{"compound": "ordered GeTe₀.₂₅Se₁.₇₅", "space_group": "#156", "method": "GGA-PBEsol", "theoretical density [g/cm³]": 5.762, "mean nearest-neighbour (NN) spacing [Å]": 2.572, "lattice parameter a [Å]": 7.186, "unit-cell parameter c [Å]": 6.257, "average distance from Te to its 6 nearest neighbors [Å]": 3.191, "average distance from Se to its 6 nearest neighbors [Å]": 3.061}
{"compound": "LaGeS", "space_group": "#129", "method": "rMS-RPBEl", "near-Fermi-level density of states (DOS, window half-width ≈ 0.2 eV) [states/eV per atom]": 0.422}